Computed values

3C-SiC (F-43m), Gd on C's site, charge +3, Gd relaxed off the site, no free-carrier scattering, 1e20 defects/cm³ by PBEsol (partly with r2SCAN force constants) + T-matrix and Boltzmann transport (remark: the same calculation in r2SCAN missed its lab check on dopants that give free carriers; the defect's scattering is probably a little low; may not be converged in the phonon mesh; from a small supercell, whose images affect the defect strongly) => LTC at 300 K with a 20 nm boundary MFP 24.2 W/m·K, LTC at 300 K with a 100 nm boundary MFP 44.2 W/m·K, LTC at 300 K with a 1000 nm boundary MFP 60.5 W/m·K
bare Cu(111), C atom (bonded to 4 C) of intact adsorbed tBuCOOH, coverage 1.14 per nm² by r2SCAN on r2SCAN+rVV10 geometries (remark: the hole is probably overscreened in this small cell; a charge-transfer final state, so the main line may lie higher) => Bader charge of C with the core hole (hole charge included) -1.00 e, ΔN_Bader of the adsorbate (core-hole state minus ground state, overestimates charge transfer) 0.40
MoO2Cl2/B2H6 thermal ALD process for Mo on Mo(321), doses: 10 Pa for 2 s then 100 Pa for 10 s, with 5 s purges by a mean-field microkinetic model on rev-vdW-DF2 (worse than guessing on published processes) (remark: this model missed its lab check; every site acts as a step edge in the model; saturation is unsure, as dense layers rebuild the surface; no growth of Mo, with solid B favoured; that may be false, as this functional puts deposition too far uphill; not yet steady) => net Mo deposition per ALD cycle at 200 °C 0.0058 atoms/nm²
In-Ga-Zn oxide (amorphous, 1:2:1 metal atomic ratio), Ga atom (bonded to 4 O; 3.76 Å from the defect) at interstitial H (charge -1; as a hydroxyl; nearest metals In at 2.5 Å, In at 2.6 Å, In at 2.6 Å, Ga at 2.9 Å and In at 3.0 Å) by r2SCAN meta-GGA (remark: not checked against measurements; a learned potential made the glass; it may ionize in a larger cell; metals trap two of the electrons, and in HSE06 such forms are almost never as stable as charge +1; includes a lasting rearrangement of the glass; without the cell's charged background, about 0.2 eV higher per unit of positive charge; with the core hole its sign may differ) => ΔEB(Ga 1s, initial state) with respect to the pristine-film Ga average -0.29 eV, defect-induced initial-state shift in the Ga 1s binding energy of the same atom -0.06 eV
perovskite SrHfO3 with 1 N for O and 1 F for O in 8 formula units, lowest arrangement found, stress-free, space group P1, pseudocubic axes a ≤ b ≤ c, single domain at 0 K and fixed strain by DFT (PBEsol) (remark: the same calculation in r2SCAN+rVV10 missed its lab check) => avg. static dielectric constant κ 28.9, static dielectric constant along a 29.2, b-axis static k value 27.9, static εr along c 29.5
TiN(111) with θ(O) = 1 at the next N sites and θ(H) = 1/3 on top of the O, reaction OH* + AcOH → OAc* + H2O (AcOH = acetic acid), supercell area 0.93 nm², p_gas = 10 Pa by transition-state theory on r2SCAN+rVV10 (remark: not checked against measurements) => kB T² d ln k_des/dT for the gaseous product at 250 °C 0.72 eV, log10 of the product desorption prefactor in s⁻¹ (250 °C) 15.6, log10 of the rate coefficient for desorption of the gaseous product in s⁻¹ at 250 °C 8.6
gaseous PFBr2, name: dibromofluorophosphine by B2GP-PLYP-D3(BJ)//ωB97X-D3(BJ) (remark: not checked against measurements) => adiabatic ionization energy 9.69 eV, adiabatic electron affinity EA_ad 1.50 eV, vertical photodetachment energy of the anion 3.69 eV
CH* → C* + H* on the Si-terminated (111) surface of NiSi2 by optB88-vdW//rev-vdW-DF2 (remark: the same calculation in rev-vdW-DF2 missed its lab check) => forward barrier Ea,fwd, referenced to the adsorbed reactant 1.70 eV
gaseous MoF5(NH2), name: amidopentafluoromolybdenum by CCSD(T)//ωB97X-D3(BJ) (remark: not checked against measurements; a large triples correction) => vertical photodetachment energy of the anion 3.97 eV
amorphous InZnO_x (In/Zn = 1/1), H atom (neighbours Zn at 1.83 Å (which has 4 O), In at 1.95 Å (5 O), In at 2.00 Å (5 O); nearest O at 2.36 and 2.37 Å) at an O vacancy holding one H (charge -1; as H on metal; the missing O was bonded to 3 In and 1 Zn; nearest metals In at 1.7 Å, In at 2.3 Å, In at 2.5 Å, In at 2.5 Å and Zn at 3.5 Å) by HSE06 on r2SCAN geometries (remark: such values missed their lab check, which had only other elements; a learned potential made the glass; it may ionize in a larger cell; metals trap two of the electrons, and in HSE06 such forms are almost never as stable as charge +1) => nuclear quadrupole coupling constant C_Q of ²H -0.041 MHz, electric field gradient asymmetry parameter 0.69
amorphous Ga-Zn oxide (Ga:Zn = 1:2), Ga atom (with a share of the trapped electrons; neighbours O at 1.90, 2.01 and 2.06 Å; nearest metal Zn at 2.57 Å; 1.47 Å from the defect) at an O vacancy (charge 0; the missing O was bonded to 1 Ga and 2 Zn; nearest metals Ga at 1.5 Å, Zn at 1.6 Å, Zn at 2.0 Å, Ga at 3.1 Å and Zn at 3.6 Å) by HSE06 on r2SCAN geometries (remark: such values missed their lab check; a learned potential made the glass) => ⁷¹Ga QCC (C_Q) -30.8 MHz, electric field gradient asymmetry parameter 0.10
calcium- and oxygen-doped cubic rocksalt Al0.67Sc0.33N (2.08% of cation sites and 2.08% of anion sites, respectively), unstressed, disorder represented by a single Al31Sc16CaN47O quasirandom cell by HSE06 on r2SCAN+rVV10 geometries (remark: this method missed its lab check) => calculated energy band gap (counting any defect levels) 2.57 eV
pseudomorphic Hf on bare ZrN(100) by rev-vdW-DF2 (remark: the same calculation in r2SCAN+rVV10 missed its lab check on wetting) => per-atom energy of deposited monolayer 1 relative to the unstrained bulk metal (negative if the film wets the substrate) 0.26 eV, incremental formation energy per atom of layer 2 vs. unstrained bulk metal -0.21 eV, incremental formation energy per atom of layer 3 vs. unstrained bulk metal 0.09 eV, change in surface free energy from the first ML at 0 K, with the metal chemical potential set to the bulk metal 0.39 J/m2, energy released per atom on forming the first monolayer from free gas-phase atoms (positive if exothermic) 6.22 eV
an isolated pair of neutral Rh atoms, lowest electronic state found, relative to the separate atoms by scalar-relativistic CCSD(T) (remark: not checked against measurements) => two-body interaction energy at 1.6 Å separation 6.989 eV, two-body interaction energy at 1.8 Å separation 0.203 eV, two-body interaction energy at 2 Å separation -1.768 eV, two-body interaction energy at 2.2 Å separation -2.254 eV
gamma-brass Co2Zn11 by optB88-vdW//rev-vdW-DF2 (remark: not checked against measurements) => heat of formation at 298 K from harmonic phonons -0.078 eV atom⁻¹
NiSi (Pnma), Mo migration by the vacancy mechanism, on Ni's site, paired with a vacancy of Ni, axes b < a < c by r2SCAN meta-GGA => Bader charge of Mo in the lowest-energy configuration 0.15 e, Mo magnetic moment in the lowest-energy configuration 0.0 μB, defect relaxation volume in the ground state 2.4 Å3, nearest molybdenum-silicon separation in the lowest-energy state 2.36 angstrom, nearest molybdenum-nickel separation in the lowest-energy state 2.66 angstrom
aqueous [Co(C3H3NS)(H2O)5]²⁺, octahedral, quartet, ligand bound by 1 ring N; ligand, in any protonation state: thiazole by ωB97M-V/SMD//B3LYP-D4 with no outer waters => IAO-derived charge on the cobalt atom 1.43 e, intrinsic atomic orbital charge on the thiazole ligand 0.12 e, IAO charge per coordinated H2O (avg.) 0.09 e, intrinsic atomic orbital (IAO) charge of the most positive hydrogen 0.435 e, net spin population (α − β) on Co 2.79
free-standing (111) slab of monoclinic (P21/c) ZrO2 with 5 cation layers, HCl adsorbed on both faces, 1 per 49 Å² on each by r2SCAN+rVV10 (remark: not checked against measurements) => mean Cl–cation distance for Cl atoms bonded to 1 cation at the surface 2.50 angstrom, mean net atomic charge from Bader analysis for surface chlorine bound to 1 cation -0.69 e, average bond length of 2-fold coordinated surface O 2.02 angstrom, mean net Bader charge of surface O coordinated to 2 metal atoms -1.27 e, average bond length of 3-fold coordinated surface O 2.14 angstrom, mean net Bader charge of surface O coordinated to 3 metal atoms -1.32 e
isolated system of one neutral rubidium atom and one neutral platinum atom, lowest state found, E(AB) − E(A) − E(B) by scalar-relativistic ωB97M-V (remark: not checked against measurements; lacks spin-orbit coupling, which matters here) => two-body interaction energy at 1.1 Å separation 147.0 eV, two-body interaction energy at 1.2 Å separation 92.59 eV, two-body interaction energy at 1.3 Å separation 58.47 eV, two-body interaction energy at 1.4 Å separation 36.66 eV, two-body interaction energy at 1.5 Å separation 22.60 eV, two-body interaction energy at 1.6 Å separation 13.53 eV
amorphous SiO2 with 4.1 OH/nm², reaction O-[C5H13O2Si]* + MoF6 → O-MoF5* + [C5H13O2Si]F at a full inhibitor layer of trimethoxy(propyl)silane (bound by Si(nPr)(OMe)3 + H* → SiC5H13O2* + CH4O; 2.8 per nm²), less one molecule per cell,, 1.45 nm² supercell by HSE06-D3(BJ)//r2SCAN+rVV10 (remark: not checked against measurements; one patch of a glass that a learned potential made; the separated products may be too high; the slab has a lower form) => reaction energy from the separated reactants to the separated products 0.02 eV
W (Im-3m), Pt_W at the unstable stacking fault along the 1/2[11-1] slip path on (112) by r2SCAN meta-GGA (remark: not checked against measurements) => E_seg at the site nearest the fault plane, negative for binding -1.508 eV
bixbyite In2O3 (Ia-3), Cr on In's site, C2-symmetric In site, charge +1, 2 unpaired electrons by r2SCAN meta-GGA => off-center displacement of Cr 0.03 angstrom
gas-phase dissociation InMe2(NSi2H6) → InMe(NSi2H6) + CH3 by B2GP-PLYP-D3(BJ)//ωB97X-D3(BJ) (remark: not checked against measurements) => bond dissociation energy D_0 2.64 eV
Si dangling bond (backed by three N) with added H near the interface of SiO2 on Si3N4, 2.0 Å deep in a-Si3N4, measured from interface 1 by r2SCAN meta-GGA (remark: one site in one model; shallow levels aren't counted; a lower structure may be missing) => lowest-formation-energy charge state across the whole amorphous Si3N4 band gap 0.00 e